Rb$_{8}$In$_{11}$ [R$\bar{3}$c] | r2SCAN meta-GGA | states at the Fermi level 0.24 per eV per atom
CsNaMnS$_{3}$ [Cmcm] | r2SCAN+rVV10 | states at the Fermi level 0.23 per eV per atom
Ca2AgGeSi2 [Fmmm] | r2SCAN meta-GGA | states at the Fermi level 0.14 per eV per atom
orthorhombic SrAcPd2 [Amm2, No. 38] | r2SCAN meta-GGA | states at the Fermi level 0.52 per eV per atom
Cr$_{2}$IrTe$_{6}$ [C2/m] | r2SCAN+rVV10 | states at the Fermi level 0.51 per eV per atom
UPuFeIr [F$\bar{4}$3m] | r2SCAN meta-GGA | states at the Fermi level 0.86 per eV per atom
SrPdGe [I4$_{1}$md] | r2SCAN meta-GGA | states at the Fermi level 0.42 per eV per atom
CaY$_{5}$In$_{6}$ [Immm] | r2SCAN meta-GGA | states at the Fermi level 0.46 per eV per atom
MgCoIrSn [F$\bar{4}$3m] | r2SCAN meta-GGA | states at the Fermi level 0.25 per eV per atom
La$_{6}$CuIn$_{5}$ [Cmmm] | r2SCAN meta-GGA | states at the Fermi level 0.86 per eV per atom
CrCo5 [Cm] | r2SCAN meta-GGA | states at the Fermi level 0.88 per eV per atom
Ca2RuAl3 [P63/mmc] | r2SCAN meta-GGA | states at the Fermi level 0.62 per eV per atom